DFT results

compound & symmetry & case & functional & density of states within about 0.2 eV of the Fermi level [states/eV per atom] \\
\hline
hexagonal Ni$_2$SnZr & P6$_3$/mmc, #194 & (10-10) surface plane, film thickness 3.7 Å & HSEsol & 0.413 \\
monoclinic Au$_2$Sc$_2$Zn$_3$ & C2/m, #12 & (100) surface plane, film thickness 8.8 Å & DFT-PBEsol & 0.771 \\
orthorhombic LaNNi$_2$Sb & Cmcm, #63 & - & r2SCAN+rVV10 & 0.633 \\
cubic MoV & Fd-3m, #227 & (110) surface plane, film thickness 10.8 Å & DFT-HSE06 & 0.739 \\